We ran r2SCAN+rVV10 with HSE06 band edges on a native barium interstitial in BaTe in #194 (in the growth regime where the defect forms most readily) and found that its ΔEf(q = +2) with the Fermi energy at the VBM is -0.75 eV. We ran r2SCAN with HSE06 band edges on an oxygen-site vacancy in ScTaO4 in #30 (4c site at fractional coordinates (0.19, 0.21, 0.29), growth optimized for forming this defect) (remark: further charges may be stable) and found that its ΔEf(q = +2) with the Fermi energy at the VBM is -5.58 eV, its ΔEf(q = +1) with the Fermi energy at the VBM is -1.95 eV and its ΔEf(q = 0) with the Fermi energy at the VBM is 2.31 eV. We ran r2SCAN with HSE06 band edges on antisite zinc on the germanium sublattice in ilmenite-type ZnGeO3 (in the growth regime where the defect forms most readily) and found that its ΔEf(q = -1) with the Fermi energy at the VBM is 5.05 eV and its ΔEf(q = -2) with the Fermi energy at the VBM is 7.30 eV. When magnesium in an interstitial position in ceria (CeO2) in #225 (in the growth regime where the defect forms most readily) is calculated with r2SCAN with HSE06 band edges (remark: further charges may be stable), the ΔEf(q = +2) with the Fermi energy at the VBM is -2.60 eV. We ran r2SCAN with HSE06 band edges on fluorine at the oxygen position in In6MoO12 in #148 (18f site at (0.02, 0.18, 0.88), most favorable growth conditions for the defect) (remark: further charges may be stable) and found that its ΔEf(q = +1) with the Fermi energy at the VBM is -3.18 eV. We ran r2SCAN+rVV10 with HSE06 band edges on antisite mercury on the copper sublattice in stannite-type Cu2HgSnTe4 (in the growth regime where the defect forms most readily) (remark: further charges may be stable) and found that its ΔEf(q = +1) with the Fermi energy at the VBM is 0.06 eV and its ΔEf(q = 0) with the Fermi energy at the VBM is 0.44 eV. When scandium at the tungsten position in 2H-WSe2 (in the growth regime where the defect forms most readily) is calculated with r2SCAN+rVV10 with HSE06 band edges (remark: further charges may be stable), the ΔEf(q = +1) with the Fermi energy at the VBM is 2.69 eV, the ΔEf(q = 0) with the Fermi energy at the VBM is 2.39 eV, the ΔEf(q = -1) with the Fermi energy at the VBM is 2.82 eV and the ΔEf(q = -2) with the Fermi energy at the VBM is 3.63 eV. We ran r2SCAN with HSE06 band edges on tin at the bismuth position in half-Heusler ZrCoBi (in the growth regime where the defect forms most readily) and found that its ΔEf(q = 0) with the Fermi energy at the VBM is 0.45 eV and its ΔEf(q = -1) with the Fermi energy at the VBM is 0.46 eV.